When wurtzite ZnSe (P63mc) is calculated with DFT-r2SCAN, the formation enthalpy is -0.84 eV per atom. When ZnSe (F-43m) is measured, the formation enthalpy is -163.2 kJ/mol (298 K). When AlGa4PSb4 (No. 8) is calculated with PET-MAD-S 1.6 (machine-learned potential), the formation enthalpy is -0.26 eV per atom. We ran DFT-r2SCAN on GaBiAg2O4 (No. 164) and found that its formation enthalpy is -0.96 eV per atom. When Au7Nb (No. 229) is calculated with DFT-r2SCAN, the formation enthalpy is 0.19 eV per atom. We ran DFT-PBE on YGaN2 (No. 123) and found that its formation enthalpy is -0.63 eV per atom. We ran DFT-PBEsol on Ti2PbCaO6 (No. 121) and found that its formation enthalpy is -2.82 eV per atom. We ran PET-OMat-S (machine-learned potential) on HfWCSi (R3m) and found that its formation enthalpy is -0.30 eV per atom. When Ag2HOI (No. 62) is calculated with SevenNet-l3i5 (machine-learned potential), the formation enthalpy is -0.41 eV per atom. We ran SevenNet-l3i5 (machine-learned potential) on AlInNSb (No. 156) and found that its formation enthalpy is 0.01 eV per atom. When Ge2SbScTe5 (No. 156) is calculated with rVV10, the formation enthalpy is -0.40 eV per atom. We ran MACE-MPA-0 (machine-learned potential) on Mn2AlGa2 (Cmmm) and found that its formation enthalpy is -0.13 eV per atom. We ran DFT-PBE on Zr2NSe (R-3m) (remark: doubtful: it includes the strain energy of another functional's geometry) and found that its formation enthalpy is -1.42 eV per atom. We ran DFT-PBEsol on WNb4CN4 (No. 156) and found that its formation enthalpy is -0.99 eV per atom. When Ti3ZrO8 (No. 21) is calculated with MACE-MPA-0 (machine-learned potential), the formation enthalpy is -3.27 eV per atom. We ran DFT-PBEsol on Bi2CrIrO6 (P4mm) and found that its formation enthalpy is -1.14 eV per atom. We ran PBE+D3 on InAgCl4 (No. 12) and found that its formation enthalpy is -1.01 eV per atom. When MoNbSe2Te2 (P3m1) is calculated with r²SCAN+D3(BJ), the formation enthalpy is -0.61 eV per atom. When GeZrTi2O8 (No. 119) is calculated with DFT-PBE (remark: doubtful: it includes the strain energy of another functional's geometry), the formation enthalpy is -2.51 eV per atom. When B20 ruthenium monosilicide is calculated with DFT-r2SCAN, the formation enthalpy is -0.65 eV per atom. Measurements on RuSi (phase not stated) find a formation enthalpy of -84.5 kJ/mol (298 K). We ran AM05 on GaInSe3 (No. 155) (remark: doubtful: it includes the strain energy of another functional's geometry) and found that its formation enthalpy is -0.43 eV per atom. When InLaSr2 (No. 225) is calculated with PET-OMat-S (machine-learned potential), the formation enthalpy is 0.02 eV per atom. When Bi2Mg3S2Cl8 (No. 12) is calculated with PBE+D3(BJ), the formation enthalpy is -1.28 eV per atom. When VTi3Na2O9 (No. 12) is calculated with PBE+U, the formation enthalpy is -3.02 eV per atom. We ran MACE-MPA-0 (machine-learned potential) on cinnabar cadmium(II) telluride (No. 152) and found that its formation enthalpy is -0.39 eV per atom. Experimentally, CdTe (F-43m) has a formation enthalpy of -102 kJ/mol (298 K).